Within TM, C15 uranium dialuminide (uniaxial [001] strain of +2%) is found to have a magnetic moment of 0.87 μB per atom.

Within DFT-r2SCAN, cubic Mn1 Mo2 Zr1 (F$\bar{4}$3m) (using the TiMo$_2$Mn cell parameters) is found to have a magnetic moment of 0.16 μB per atom.

Within HSE12s, monoclinic Co3 Fe2 Pd2 (C2/m) is found to have a magnetic moment of 1.88 μB per atom.

tetragonal Al2 Pd5 U1 (I4/mmm) (+2.25% (110) biaxial strain, out-of-plane dimension fixed) was studied in DFT-r2SCAN, where its magnetic moment equals 0.31 μB per atom.

rhombohedral Ac1 Cu1 F6 (R$\bar{3}$m) was studied in mBJ (remark: not the ground state), where its magnetic moment equals 0.25 μB per atom.

Ba2PtCoSb2 (P-6m2) was studied in DFT-HSE06, where its magnetic moment equals 0.37 μB per atom.

tetragonal Fe1 Ir4 La2 Pb3 (P$\bar{4}$m2) was studied in DFT-HSE06, where its magnetic moment equals 0.33 μB per atom.

Within DFT-r2SCAN, CaMn2As2 (P4/nmm) (remark: not the ground state) is found to have a magnetic moment of 1.70 μB per atom.

Within DFT-r2SCAN, HfFe6Ir (P4/mmm) is found to have a magnetic moment of 1.92 μB per atom.

tetragonal MnTe (manganese telluride) (I$\bar{4}$m2) was studied in DFT-HSE06, where its magnetic moment equals 0.00 μB per atom.

tetragonal Ag1 Al3 Co3 Cu1 (P4mm) was studied in r2SCAN+rVV10, where its magnetic moment equals 0.55 μB per atom.

rhombohedral Ag2 Co1 Ru2 (R3m) (spin-parallel state) was studied in BEEF-vdW, where its magnetic moment equals 0.33 μB per atom.

Within DFT-r2SCAN, monoclinic Cr1 Mo1 Sb4 (Cm) ((001) in-plane biaxial strain of +2.4%) is found to have a magnetic moment of 0.00 μB per atom.

Within DFT-r2SCAN, Ru2Co3Ga (Cmmm) (on the lattice of Fe2Co3Ga) is found to have a magnetic moment of 0.85 μB per atom.

Y2MnPt9 (I4/mmm) was studied in DFT-PBEsol (remark: not the ground state), where its magnetic moment equals 0.35 μB per atom.

Within DFT-r2SCAN, U2Ni2In (P4/mbm) (+1.6% biaxial strain in the (001) plane) is found to have a magnetic moment of 0.69 μB per atom.